{"compound": "a-Ti–Si–Ta–O (18.6 at.% Ti, 9.4 at.% Si, 4.6 at.% Ta and 67.4 at.% O)", "method": "r2SCAN+rVV10", "remark": "a learned potential made the glass; this method failed its lab check; its conductivities tend to be low", "κ_AF at 600 K [W/m-K]": 1.08}
{"compound": "a-Si–Al–P–O (15.2 at.% Si, 10.8 at.% Al, 7.8 at.% P and 66.2 at.% O)", "method": "r2SCAN+rVV10", "remark": "a learned potential made the glass", "harmonic phonon specific heat at 500 K [J/g·K]": 0.972, "harmonic phonon specific heat at 600 K [J/g·K]": 1.04}
{"compound": "amorphous Si17Se68.1Te14.9", "method": "HSE", "remark": "a learned potential made the glass", "calculated electronic band gap ignoring tail states [eV]": 2.159}
{"compound": "a-La–Al–O–N (24.3 at.% La, 19.1 at.% Al, 39.6 at.% O and 17 at.% N)", "method": "r2SCAN+rVV10", "remark": "a learned potential made the glass", "harmonic phonon specific heat at 500 K [J/g·K]": 0.467, "harmonic phonon specific heat at 600 K [J/g·K]": 0.483}
{"compound": "a-GeSiAsSe (atomic ratio Ge:Si:As:Se = 16:7:9:68)", "method": "r2SCAN+rVV10", "remark": "a learned potential made the glass; its conductivities tend to be high", "minimum thermal conductivity at 300 K (Cahill-Pohl model) [W/m-K]": 0.25, "Cahill-Pohl lower limit to the thermal conductivity at high T [W/m-K]": 0.25, "longitudinal elastic wave speed [km/s]": 2.09, "transverse sound velocity [km/s]": 1.16}
{"compound": "a-ZnSnO3", "system": "carbon on the oxygen site, mean over sites", "method": "HSE", "remark": "this method missed its lab check; a learned potential made the glass", "vertical trap level above the valence band edge for q = 0 → +1 [eV]": 0.79, "vertical trap depth below the conduction band edge for q = 0 → +1 [eV]": 1.72, "vertical trap level above the valence band edge for q = -2 → -1 [eV]": 1.42, "vertical trap depth below the conduction band edge for q = -2 → -1 [eV]": 1.08}
{"compound": "amorphous Ga2O3", "method": "r2SCAN+rVV10", "remark": "a learned potential made the glass; this method failed its lab check; its conductivities tend to be low", "κ_AF at 100 K [W/m-K]": 0.498, "κ_AF at 150 K [W/m-K]": 0.674, "κ_AF at 200 K [W/m-K]": 0.792, "κ_AF at 250 K [W/m-K]": 0.873, "κ_AF at 400 K [W/m-K]": 1.00, "κ_AF at 500 K [W/m-K]": 1.04}
{"compound": "amorphous Ti79Pb21 oxide", "method": "r2SCAN with HSE06's shift", "remark": "a learned potential made the glass", "calculated optical band gap (Tauc) [eV]": 3.764, "real part of the refractive index at 633 nm": 2.404}